Relaxed structures from a DFT study of octafluorocyclobutane adsorbed on aminated monoclinic HfO2(001), with 3.8 bridging NH2 and 3.8 bridging OH per nm²

They can include metastable forms and reference structures, such as a clean host or a free molecule. Learned potentials proposed many of the starting structures, and made any amorphous part.

A slab (C4F8H24Hf32N8O64), relaxed in r2SCAN+rVV10 with the first 40 atoms held:
140
Lattice="10.179 0 0 0 10.3684 0 0 0 33" pbc="T T F"
H 4.284 1.05 5.001
H 9.373 1.047 5
H 4.287 6.232 5
H 9.374 6.232 5.001
H 3.098 2.048 5.49
H 8.188 2.046 5.488
H 3.101 7.231 5.486
H 8.187 7.23 5.488
N 3.767 1.36 5.815
N 8.857 1.359 5.814
N 3.769 6.543 5.813
N 8.856 6.543 5.814
O 4.429 3.962 6.258
O 9.518 3.962 6.258
O 4.428 9.146 6.258
O 9.518 9.146 6.258
H 0.518 0.019 6.366
H 5.608 0.019 6.365
H 0.519 5.203 6.365
H 5.607 5.203 6.369
O 1.145 0.739 6.639
O 6.234 0.739 6.64
O 1.146 5.925 6.638
O 6.234 5.923 6.642
Hf 2.993 4.974 7.156
Hf 8.082 4.974 7.157
Hf 2.992 10.159 7.157
Hf 8.082 10.158 7.157
Hf 5.071 2.413 7.383
Hf 10.161 2.412 7.382
Hf 5.071 7.597 7.383
Hf 10.16 7.596 7.383
O 1.775 3.385 7.637
O 6.864 3.384 7.637
O 1.775 8.568 7.637
O 6.864 8.569 7.637
O 3.574 1.24 8.471
O 8.664 1.239 8.471
O 3.574 6.424 8.47
O 8.663 6.423 8.471
O 4.038 3.897 8.774
O 9.128 3.897 8.774
O 4.039 9.082 8.774
O 9.128 9.081 8.775
O 0.782 1.69 9.327
O 5.872 1.69 9.329
O 0.782 6.874 9.328
O 5.871 6.875 9.328
Hf 2.464 2.775 9.656
Hf 7.553 2.776 9.657
Hf 2.464 7.96 9.656
Hf 7.553 7.961 9.658
Hf 4.699 0.223 10.111
Hf 9.788 0.223 10.11
Hf 4.698 5.407 10.109
Hf 9.786 5.407 10.11
O 1.319 4.298 10.368
O 6.409 4.299 10.369
O 1.322 9.487 10.366
O 6.41 9.485 10.371
O 3.128 1.333 11.05
O 8.217 1.334 11.047
O 3.128 6.518 11.044
O 8.216 6.518 11.047
O 3.624 3.839 11.33
O 8.713 3.84 11.331
O 3.627 9.024 11.33
O 8.715 9.025 11.334
O 0.34 0.869 12.015
O 5.429 0.869 12.017
O 0.338 6.051 12.013
O 5.43 6.054 12.013
Hf 2.056 4.95 12.265
Hf 7.146 4.95 12.269
Hf 2.056 10.132 12.268
Hf 7.149 10.137 12.272
Hf 4.284 2.401 12.723
Hf 9.377 2.403 12.722
Hf 4.293 7.589 12.719
Hf 9.377 7.585 12.721
O 0.891 3.471 13.037
O 5.978 3.468 13.034
O 0.902 8.637 13.018
O 5.989 8.651 13.034
O 2.703 1.278 13.619
O 7.8 1.28 13.614
O 2.716 6.462 13.606
O 7.797 6.463 13.612
O 3.185 3.94 13.897
O 8.275 3.941 13.901
O 3.192 9.127 13.898
O 8.283 9.129 13.91
O 10.049 1.822 14.748
O 10.056 6.994 14.747
O 4.951 1.823 14.756
O 4.966 7.005 14.752
Hf 1.677 2.759 14.988
Hf 6.762 2.76 14.985
Hf 1.685 7.932 14.974
Hf 6.771 7.948 14.988
Hf 3.747 0.213 15.231
Hf 8.84 0.223 15.238
Hf 3.756 5.397 15.22
Hf 8.84 5.397 15.227
O 0.533 9.625 15.644
O 0.522 4.447 15.702
O 5.618 4.46 15.69
O 5.611 9.639 15.689
H 1.145 5.166 15.992
H 6.239 5.179 15.984
H 1.15 10.34 15.952
H 6.234 10.365 15.971
O 7.374 1.22 16.13
O 2.317 6.4 16.133
O 7.41 6.417 16.141
O 2.305 1.222 16.154
N 2.994 3.821 16.548
N 8.063 3.825 16.557
N 2.988 8.995 16.55
N 8.076 9.017 16.573
H 3.658 3.128 16.873
H 8.732 3.141 16.886
H 3.662 8.302 16.855
H 8.73 8.314 16.898
H 2.481 4.138 17.361
H 7.539 4.132 17.368
H 2.469 9.274 17.374
H 7.533 9.307 17.378
F 9.872 1.261 17.628
F 0.645 9.915 18.631
C 0.226 0.807 18.771
F 1.205 2.99 18.985
F 2.568 1.312 19.377
C 1.309 1.728 19.43
F 8.563 1.916 19.854
C 9.506 0.984 20.044
F 8.968 10.241 20.54
C 0.571 1.561 20.808
F 0.371 2.674 21.509
F 1.157 0.629 21.572

A slab (C4F8H24Hf32N8O64), relaxed in r2SCAN+rVV10 with the first 40 atoms held:
140
Lattice="10.179 0 0 0 10.3684 0 0 0 33" pbc="T T F"
H 4.284 1.05 5.001
H 9.373 1.047 5
H 4.287 6.232 5
H 9.374 6.232 5.001
H 3.098 2.048 5.49
H 8.188 2.046 5.488
H 3.101 7.231 5.486
H 8.187 7.23 5.488
N 3.767 1.36 5.815
N 8.857 1.359 5.814
N 3.769 6.543 5.813
N 8.856 6.543 5.814
O 4.429 3.962 6.258
O 9.518 3.962 6.258
O 4.428 9.146 6.258
O 9.518 9.146 6.258
H 0.518 0.019 6.366
H 5.608 0.019 6.365
H 0.519 5.203 6.365
H 5.607 5.203 6.369
O 1.145 0.739 6.639
O 6.234 0.739 6.64
O 1.146 5.925 6.638
O 6.234 5.923 6.642
Hf 2.993 4.974 7.156
Hf 8.082 4.974 7.157
Hf 2.992 10.159 7.157
Hf 8.082 10.158 7.157
Hf 5.071 2.413 7.383
Hf 10.161 2.412 7.382
Hf 5.071 7.597 7.383
Hf 10.16 7.596 7.383
O 1.775 3.385 7.637
O 6.864 3.384 7.637
O 1.775 8.568 7.637
O 6.864 8.569 7.637
O 3.574 1.24 8.471
O 8.664 1.239 8.471
O 3.574 6.424 8.47
O 8.663 6.423 8.471
O 4.039 3.898 8.773
O 9.128 3.897 8.775
O 4.038 9.082 8.774
O 9.128 9.081 8.774
O 0.783 1.689 9.326
O 5.871 1.69 9.328
O 0.782 6.873 9.327
O 5.871 6.875 9.329
Hf 2.464 2.775 9.655
Hf 7.553 2.776 9.657
Hf 2.464 7.959 9.655
Hf 7.553 7.96 9.657
Hf 4.697 0.223 10.11
Hf 9.787 0.223 10.109
Hf 4.698 5.407 10.11
Hf 9.787 5.407 10.11
O 1.32 4.299 10.367
O 6.41 4.3 10.369
O 1.319 9.482 10.368
O 6.409 9.483 10.369
O 3.127 1.332 11.045
O 8.216 1.333 11.047
O 3.127 6.516 11.048
O 8.216 6.517 11.046
O 3.625 3.838 11.327
O 8.714 3.839 11.333
O 3.623 9.022 11.33
O 8.714 9.023 11.33
O 0.339 0.869 12.012
O 5.429 0.868 12.014
O 0.34 6.053 12.013
O 5.428 6.051 12.017
Hf 2.056 4.947 12.266
Hf 7.147 4.95 12.271
Hf 2.055 10.132 12.266
Hf 7.145 10.132 12.268
Hf 4.29 2.404 12.719
Hf 9.375 2.401 12.721
Hf 4.284 7.584 12.722
Hf 9.377 7.585 12.72
O 0.894 3.461 13.027
O 5.987 3.463 13.033
O 5.978 8.649 13.032
O 0.891 8.652 13.036
O 2.713 1.276 13.607
O 7.797 1.276 13.612
O 2.702 6.46 13.617
O 7.8 6.46 13.612
O 3.189 3.941 13.892
O 8.28 3.941 13.907
O 3.184 9.121 13.899
O 8.275 9.122 13.9
O 10.053 1.811 14.748
O 10.053 6.998 14.749
O 4.962 1.819 14.755
O 4.953 7.005 14.754
Hf 1.683 2.748 14.976
Hf 6.769 2.76 14.989
Hf 1.678 7.939 14.987
Hf 6.762 7.941 14.983
Hf 3.753 0.21 15.223
Hf 8.84 0.212 15.225
Hf 3.746 5.396 15.227
Hf 8.843 5.398 15.235
O 0.53 4.436 15.682
O 5.612 4.456 15.682
O 0.522 9.629 15.693
O 5.614 9.638 15.692
H 1.146 5.152 15.991
H 6.236 5.178 15.971
H 1.145 10.348 15.986
H 6.237 10.355 15.986
O 2.309 1.211 16.133
O 7.407 1.226 16.14
O 7.387 6.404 16.131
O 2.309 6.404 16.155
N 3.003 3.799 16.534
N 8.069 3.827 16.567
N 2.99 9.002 16.555
N 8.065 9.005 16.553
H 3.686 3.108 16.821
H 8.73 3.132 16.895
H 3.654 8.309 16.879
H 8.732 8.307 16.858
H 2.487 4.056 17.364
H 7.547 4.139 17.378
H 2.474 9.315 17.368
H 7.551 9.303 17.374
F 9.873 6.495 17.78
F 0.697 8.227 18.678
C 0.313 6.96 18.87
F 1.355 4.8 19.02
F 2.701 6.51 19.317
C 1.459 6.066 19.454
F 8.74 5.854 20.103
C 9.696 6.787 20.212
F 9.197 7.9 20.745
C 0.817 6.216 20.881
F 0.675 5.094 21.582
F 1.446 7.145 21.613

A slab (C4F8H24Hf32N8O64), relaxed in r2SCAN+rVV10 with the first 40 atoms held:
140
Lattice="10.179 0 0 0 10.3684 0 0 0 33" pbc="T T F"
H 4.284 1.05 5.001
H 9.373 1.047 5
H 4.287 6.232 5
H 9.374 6.232 5.001
H 3.098 2.048 5.49
H 8.188 2.046 5.488
H 3.101 7.231 5.486
H 8.187 7.23 5.488
N 3.767 1.36 5.815
N 8.857 1.359 5.814
N 3.769 6.543 5.813
N 8.856 6.543 5.814
O 4.429 3.962 6.258
O 9.518 3.962 6.258
O 4.428 9.146 6.258
O 9.518 9.146 6.258
H 0.518 0.019 6.366
H 5.608 0.019 6.365
H 0.519 5.203 6.365
H 5.607 5.203 6.369
O 1.145 0.739 6.639
O 6.234 0.739 6.64
O 1.146 5.925 6.638
O 6.234 5.923 6.642
Hf 2.993 4.974 7.156
Hf 8.082 4.974 7.157
Hf 2.992 10.159 7.157
Hf 8.082 10.158 7.157
Hf 5.071 2.413 7.383
Hf 10.161 2.412 7.382
Hf 5.071 7.597 7.383
Hf 10.16 7.596 7.383
O 1.775 3.385 7.637
O 6.864 3.384 7.637
O 1.775 8.568 7.637
O 6.864 8.569 7.637
O 3.574 1.24 8.471
O 8.664 1.239 8.471
O 3.574 6.424 8.47
O 8.663 6.423 8.471
O 4.039 3.897 8.774
O 9.128 3.897 8.774
O 4.039 9.082 8.774
O 9.128 9.081 8.775
O 0.782 1.69 9.328
O 5.872 1.69 9.329
O 0.782 6.874 9.328
O 5.872 6.875 9.328
Hf 2.465 2.775 9.657
Hf 7.554 2.775 9.657
Hf 2.464 7.96 9.656
Hf 7.553 7.96 9.658
Hf 4.699 0.222 10.111
Hf 9.788 0.223 10.11
Hf 4.698 5.407 10.109
Hf 9.787 5.406 10.11
O 1.319 4.298 10.368
O 6.409 4.298 10.37
O 1.323 9.487 10.366
O 6.41 9.484 10.371
O 3.128 1.332 11.05
O 8.217 1.333 11.048
O 3.129 6.517 11.044
O 8.217 6.517 11.047
O 3.625 3.838 11.33
O 8.714 3.839 11.331
O 3.627 9.023 11.329
O 8.715 9.024 11.333
O 0.34 0.867 12.016
O 5.43 0.869 12.017
O 0.338 6.048 12.013
O 5.431 6.053 12.014
Hf 2.056 4.948 12.266
Hf 7.146 4.948 12.27
Hf 2.057 10.131 12.268
Hf 7.15 10.135 12.272
Hf 4.285 2.4 12.723
Hf 9.378 2.402 12.723
Hf 4.293 7.588 12.719
Hf 9.377 7.584 12.72
O 0.892 3.468 13.037
O 5.978 3.467 13.036
O 0.903 8.634 13.015
O 5.989 8.65 13.034
O 2.704 1.276 13.619
O 7.8 1.278 13.615
O 2.716 6.46 13.606
O 7.797 6.461 13.613
O 3.185 3.938 13.898
O 8.275 3.939 13.902
O 3.192 9.125 13.898
O 8.284 9.127 13.909
O 10.056 6.993 14.747
O 4.953 1.82 14.757
O 10.049 1.822 14.751
O 4.966 7.003 14.753
Hf 1.678 2.757 14.989
Hf 6.764 2.758 14.987
Hf 1.685 7.93 14.972
Hf 6.772 7.945 14.988
Hf 3.748 0.211 15.231
Hf 8.841 0.221 15.237
Hf 3.757 5.394 15.22
Hf 8.841 5.395 15.228
O 0.535 9.627 15.638
O 0.523 4.446 15.7
O 5.618 4.456 15.693
O 5.612 9.637 15.69
H 1.152 10.342 15.946
H 1.147 5.166 15.988
H 6.239 5.175 15.988
H 6.235 10.362 15.974
O 7.378 1.219 16.133
O 2.317 6.398 16.132
O 7.41 6.414 16.141
O 2.307 1.218 16.154
N 2.991 3.821 16.55
N 2.988 8.991 16.549
N 8.067 3.821 16.559
N 8.079 9.013 16.57
H 3.655 3.128 16.878
H 8.736 3.135 16.885
H 3.662 8.298 16.853
H 8.735 8.311 16.892
H 2.475 4.138 17.36
H 7.544 4.126 17.372
H 2.469 9.268 17.373
H 7.54 9.303 17.378
F 9.9 1.245 17.684
F 0.528 9.778 18.596
C 0.253 0.703 18.789
F 1.491 2.752 19.04
F 2.659 0.91 19.303
C 1.461 1.47 19.428
F 8.779 1.97 19.997
C 9.614 0.928 20.107
F 8.97 10.235 20.586
C 0.769 1.326 20.833
F 1.275 0.301 21.532
F 0.728 2.423 21.585

A slab (C4F8H24Hf32N8O64), relaxed in r2SCAN+rVV10 with the first 40 atoms held:
140
Lattice="10.179 0 0 0 10.3684 0 0 0 33" pbc="T T F"
H 4.284 1.05 5.001
H 9.373 1.047 5
H 4.287 6.232 5
H 9.374 6.232 5.001
H 3.098 2.048 5.49
H 8.188 2.046 5.488
H 3.101 7.231 5.486
H 8.187 7.23 5.488
N 3.767 1.36 5.815
N 8.857 1.359 5.814
N 3.769 6.543 5.813
N 8.856 6.543 5.814
O 4.429 3.962 6.258
O 9.518 3.962 6.258
O 4.428 9.146 6.258
O 9.518 9.146 6.258
H 0.518 0.019 6.366
H 5.608 0.019 6.365
H 0.519 5.203 6.365
H 5.607 5.203 6.369
O 1.145 0.739 6.639
O 6.234 0.739 6.64
O 1.146 5.925 6.638
O 6.234 5.923 6.642
Hf 2.993 4.974 7.156
Hf 8.082 4.974 7.157
Hf 2.992 10.159 7.157
Hf 8.082 10.158 7.157
Hf 5.071 2.413 7.383
Hf 10.161 2.412 7.382
Hf 5.071 7.597 7.383
Hf 10.16 7.596 7.383
O 1.775 3.385 7.637
O 6.864 3.384 7.637
O 1.775 8.568 7.637
O 6.864 8.569 7.637
O 3.574 1.24 8.471
O 8.664 1.239 8.471
O 3.574 6.424 8.47
O 8.663 6.423 8.471
O 4.038 3.897 8.774
O 9.128 3.897 8.774
O 4.038 9.082 8.774
O 9.129 9.081 8.774
O 0.783 1.689 9.328
O 5.871 1.692 9.33
O 0.782 6.873 9.328
O 5.87 6.876 9.33
Hf 2.464 2.775 9.657
Hf 7.554 2.775 9.657
Hf 2.463 7.96 9.656
Hf 7.554 7.961 9.657
Hf 4.698 0.223 10.111
Hf 9.788 0.222 10.111
Hf 4.697 5.407 10.109
Hf 9.787 5.406 10.11
O 1.319 4.298 10.369
O 6.41 4.3 10.367
O 1.319 9.483 10.37
O 6.412 9.488 10.366
O 3.127 1.333 11.048
O 3.127 6.517 11.046
O 8.217 6.516 11.045
O 8.216 1.332 11.05
O 3.624 3.838 11.33
O 8.714 3.838 11.33
O 3.624 9.024 11.33
O 8.715 9.023 11.329
O 0.339 0.869 12.017
O 5.426 0.865 12.019
O 5.426 6.047 12.015
O 0.34 6.054 12.013
Hf 2.055 4.948 12.268
Hf 7.145 4.948 12.267
Hf 2.058 10.135 12.27
Hf 7.146 10.133 12.269
Hf 4.287 2.403 12.722
Hf 9.373 2.4 12.724
Hf 4.287 7.585 12.719
Hf 9.38 7.588 12.719
O 0.888 3.467 13.034
O 5.984 3.463 13.033
O 5.99 8.637 13.016
O 0.895 8.652 13.034
O 2.71 1.278 13.615
O 7.791 1.278 13.621
O 2.706 6.462 13.61
O 7.802 6.461 13.606
O 3.186 3.939 13.898
O 8.276 3.939 13.899
O 3.191 9.127 13.903
O 8.28 9.127 13.898
O 4.962 7.001 14.746
O 4.958 1.825 14.763
O 10.044 1.819 14.759
O 10.052 7.005 14.753
Hf 1.674 2.758 14.985
Hf 6.767 2.76 14.99
Hf 1.679 7.946 14.987
Hf 6.772 7.934 14.973
Hf 3.75 0.219 15.232
Hf 8.833 0.212 15.233
Hf 3.75 5.4 15.221
Hf 8.844 5.396 15.222
O 5.621 9.626 15.648
O 0.527 4.455 15.691
O 5.617 4.46 15.677
O 0.519 9.638 15.69
H 1.149 5.172 15.987
H 6.239 5.179 15.974
H 6.232 10.34 15.969
H 1.141 10.358 15.982
O 2.303 1.225 16.139
O 2.318 6.413 16.138
O 7.405 6.402 16.133
O 7.395 1.223 16.159
N 2.98 3.823 16.547
N 8.071 8.995 16.549
N 8.079 3.825 16.552
N 2.982 9.011 16.559
H 3.653 3.131 16.85
H 8.743 3.131 16.875
H 3.645 8.316 16.882
H 8.74 8.301 16.86
H 2.472 4.12 17.373
H 7.565 4.135 17.368
H 2.465 9.32 17.375
H 7.545 9.274 17.368
F 4.943 0.755 17.981
F 5.557 2.85 18.22
C 5.489 1.651 18.809
F 7.923 1.923 19.133
F 7.07 10.284 19.381
C 6.844 1.234 19.486
C 4.817 1.727 20.227
F 4.053 0.657 20.476
F 4.144 2.846 20.486
C 6.235 1.607 20.888
F 6.685 2.79 21.328
F 6.357 0.684 21.839
